Computed values

Q: What does DFT-HSE06 give for an O vacancy near the interface of SiO2 on polar GaN surfaces (1.8 Å into the amorphous SiO2 from interface 2, the N face, (000-1), of GaN against SiO2, at a site bonded to 1 Ga + 1 Si) (remark: one site in one model; a metastable level; the defect moves or rebonds away from this site; not converged with the cell's size; this method missed its lab check; includes rebonding)?
A: The ε_vert(+1→+2) − E_VBM(GaN) is 1.16 eV, the structural relaxation energy after vertical charging, q = +1 to q = +2 is 1.56 eV and the mass-weighted structural difference between the equilibrium geometries in charge states +2 and +1 is 8.5 amu^½ Å.